Compound; Space group; Theory; Remark; Result
cubic Nb3Sb2Te5; I-43m; r2SCAN meta-GGA; signs depend on the cell's orientation; nonlinear optical coefficient d14 11.3 pm/V
ferroelectric CDP; -; r2SCAN meta-GGA; signs depend on the cell's orientation; "nonlinear optical coefficient d22 0.18 pm/V; nonlinear optical coefficient d16 0.18 pm/V; nonlinear optical coefficient d14 -0.11 pm/V; nonlinear optical coefficient d23 0.05 pm/V"